Computed values

formula	space group	case	method	tensile surface stress averaged over directions [N/m]
Zr₈C₂N(110) slab	No. 12	terminated by a half-occupied layer of N, with Zr beneath	r2SCAN	2.0
Y3GaS	Cmcm	(100) surface, ending in Y3GaS over Y3GaS	r2SCAN+rVV10	0.8
La₂Fe₂S₅(010) slab	No. 36	FeS₂-terminated, with S beneath	r2SCAN	2.1
ScFe2Si2	Pbcm	(110) surface, ending in Si over Fe	r2SCAN	-0.9
Ni₂RhTe₆(21̄1̄2) slab	No. 162	terminated by 3 Te, with Ni₂Rh beneath	r2SCAN+rVV10	0.8
SrAgBi(0001) slab	No. 194	terminated by a half-occupied layer of Sr, with AgBi beneath	r2SCAN+rVV10	-0.3
Ho6Co2Al	Immm	(100) surface, ending in Ho over Ho and Ho2Co2Al	r2SCAN	0.0
C14H20CoCuN4O12	P-1	(-111) surface, ending in H over H and O	r2SCAN+rVV10	0.4
V₂Ru(101) slab	No. 139	V-terminated, with Ru beneath	r2SCAN	2.5
BaAg₂Te₂(210) slab	No. 62	terminated by 2 Ag, with Ba beneath	r2SCAN+rVV10	0.3
CuGa₃P₂Se₂(001) slab	No. 115	terminated by a half-occupied layer of Cu, with Se beneath	r2SCAN	-0.2
Fe₅Ga₂B₂(110) slab	No. 64	terminated by a half-occupied layer of Fe, with Fe and B beneath	r2SCAN	3.3
BaCaAg(100) slab	No. 14	Ba-terminated, with Ag beneath	r2SCAN	0.5
Co₄Ga(110) slab	No. 87	terminated by a half-occupied layer of Ga, with Co beneath	r2SCAN	2.4
LaIr₃(011̄2) slab	No. 166	terminated by 3 Ir, with La beneath	r2SCAN	3.1
FeAlSi₂(111) slab	No. 63	Si-terminated, with Al beneath	r2SCAN	-1.0